Simulation summary

At the the study of doping limits (r2SCAN+rVV10, against HSE06's band edges) level, Al₂In₄ZnSiP₈ in P2 shows a p-type Fermi-level pinning energy above the valence-band maximum of 0.67 eV, an n-type pinning energy below the CBM of 0.60 eV and a lower of the two doping limits, each measured into the gap from its band edge of 0.60 eV. According to the study of doping limits (r2SCAN, against HSE06's band edges), Mg₆O₇ in P3̄m1 has a p-type Fermi-level pinning energy above the valence-band maximum of -0.56 eV. At the the study of doping limits (r2SCAN+rVV10, against HSE06's band edges) level, PtSeO3 in C2/m shows a p-type Fermi-level pinning energy above the valence-band maximum of -0.24 eV and an n-type pinning energy below the CBM of 1.50 eV. According to the study of doping limits (r2SCAN+rVV10, against HSE06's band edges), In₂GeS₂ in P3̄m1 has a p-type Fermi-level pinning energy above the valence-band maximum of -0.30 eV and an n-type pinning energy below the CBM of -0.64 eV. At the the study of doping limits (r2SCAN, against HSE06's band edges) level, ZnHgAs₂P₂ in P2₁/c shows a p-type Fermi-level pinning energy above the valence-band maximum of -0.36 eV. According to the study of doping limits (r2SCAN+rVV10, against HSE06's band edges), zinc blende ZnSe has a p-type Fermi-level pinning energy above the valence-band maximum of -0.51 eV, an n-type pinning energy below the CBM of -0.04 eV and a larger of the n-type and p-type doping limits of -0.04 eV. At the the study of doping limits (r2SCAN, against HSE06's band edges) level, BaAl2Ir2O7 in P63/m shows a p-type Fermi-level pinning energy above the valence-band maximum of -1.29 eV and an n-type pinning energy below the CBM of 2.27 eV. According to the study of doping limits (r2SCAN, against HSE06's band edges), Hg4P2Se3 in P2221 has a p-type Fermi-level pinning energy above the valence-band maximum of 0.39 eV. At the the study of doping limits (r2SCAN+rVV10, against HSE06's band edges) level, In2SeS in P63mc shows a p-type Fermi-level pinning energy above the valence-band maximum of -0.07 eV and an n-type pinning energy below the CBM of -0.79 eV. According to the study of doping limits (r2SCAN, against HSE06's band edges), chalcopyrite CdSiAs₂ in I4̄2d has a p-type Fermi-level pinning energy above the valence-band maximum of -0.34 eV and an n-type pinning energy below the CBM of 0.03 eV. At the the study of doping limits (r2SCAN, against HSE06's band edges) level, ZnCuAgSiS₄ in I4̄ shows a p-type Fermi-level pinning energy above the valence-band maximum of 0.42 eV, an n-type pinning energy below the CBM of 1.32 eV and a lower of the two doping limits, each measured into the gap from its band edge of 0.42 eV. According to the study of doping limits (r2SCAN, against HSE06's band edges), AgZn3AlTeS4 in P1 has a p-type Fermi-level pinning energy above the valence-band maximum of 1.11 eV, an n-type pinning energy below the CBM of 1.00 eV and a lower of the two doping limits, each measured into the gap from its band edge of 1.00 eV. At the the study of doping limits (r2SCAN+rVV10, against HSE06's band edges) level, BeZn₃Se₄ in I4̄2m shows a p-type Fermi-level pinning energy above the valence-band maximum of -0.51 eV and an n-type pinning energy below the CBM of 0.46 eV. According to the study of doping limits (r2SCAN+rVV10, against HSE06's band edges), Ag2SnSe2S in Cmc21 has a p-type Fermi-level pinning energy above the valence-band maximum of -0.06 eV. According to the study of doping limits (r2SCAN, against HSE06's band edges), zinc blende GeC in F4̄3m has a p-type Fermi-level pinning energy above the valence-band maximum of -0.38 eV, an n-type pinning energy below the CBM of -1.06 eV and a larger of the n-type and p-type doping limits of -0.38 eV. At the the study of doping limits (r2SCAN+rVV10, against HSE06's band edges) level, Ga₂MgTe₄ in R3̄m shows a p-type Fermi-level pinning energy above the valence-band maximum of -0.11 eV and an n-type pinning energy below the CBM of 0.10 eV.